Computed values

*CH3C(C)CH → *CH3C(C)C + *H over Ru(10-15)
functional: optB88-vdW//rev-vdW-DF2
remark: the same calculation in rev-vdW-DF2 missed its lab check
activation energy from the adsorbed reactant: 1.34 eV

SiHCH2CHCH2* dissociation to CH2CHCH2* + SiH* on CoSi2(111)-Si
functional: RPBE//rev-vdW-DF2
activation energy from the adsorbed reactant: 0.58 eV